First-principles data

With HSE, we obtain for a Sn substitutional in diamond (carbon) (charge-neutral) (remark: from a small supercell, whose images affect the defect strongly) an on-site force constant of Sn (in any direction) of 55.1 eV/Å².
With GGA-PBEsol, we obtain for substitutional Sn on the Si site in zinc-blende GeSi (ordered model, charge q = 0) an on-site force constant of Sn (in any direction) of 11.5 eV/Å².
With r²SCAN, we obtain for Sn on Zn's site in zinc-blende ZnSe (F-43m) (charge +2) an on-site force constant of Sn (in any direction) of 11.7 eV/Å².
With r²SCAN, we obtain for Sn on B's site in zinc-blende BP (F-43m) (charge +1) an on-site force constant of Sn (in any direction) of 23.1 eV/Å².
Calculations on substitutional Sn on the Si site in beta-trisilicon tetranitride (charge-neutral) with GGA-PBEsol (remark: its small supercell probably lowers the symmetry) yield an on-site force constant of Sn (softest direction) of 25.2 eV/Å², an on-site force constant of Sn (intermediate direction) of 30.6 eV/Å² and an on-site force constant of Sn (stiffest direction) of 35.1 eV/Å².
Calculations on substitutional Sn on the Mg site in magnesium monoxide (MgO) (q = +2) with GGA-PBEsol yield an on-site force constant of Sn (in any direction) of 29.4 eV/Å².
Calculations on substitutional Sn on the Si site in 4H-carborundum (P63mc, No. 186) (4H polytype, Si(h) site, q = 0) with HSE (remark: from a small supercell, whose images affect the defect strongly) yield an on-site force constant of Sn (softest direction) of 25.8 eV/Å², an on-site force constant of Sn (intermediate direction) of 26.5 eV/Å² and an on-site force constant of Sn (stiffest direction) of 26.5 eV/Å².
Calculations on Sn on As's site in cubic BAs (F-43m) (charge -1) with r²SCAN yield an on-site force constant of Sn (in any direction) of 19.1 eV/Å².